Within HSE06, YRu2Cu2C (P4/mmm) (on the lattice of YRu2Zn2C) is found to have an electronic density of states near the Fermi level (within about 0.2 eV) of 0.482 states/eV per atom. 2H-tungsten diselenide (P6_3/mmc) (-3% uniaxial strain along [11-20]) was studied in HSE06+D3(BJ), where its computed band gap Eg equals 1.51 eV. Experimentally, unstrained WSe2 (2H, P63/mmc) has a band gap of 1.2 eV (bulk, indirect). NaAuGeSe2 (P2/c) was studied in r2SCAN, where its mh* (harmonic average over directions) equals 0.398 m_0. Ba3Y (Cmmm) was studied in HSE06, where its electronic density of states near the Fermi level (within about 0.2 eV) equals 0.973 states/eV per atom and its average electron speed at the Fermi level equals 2.561 10⁵ m/s.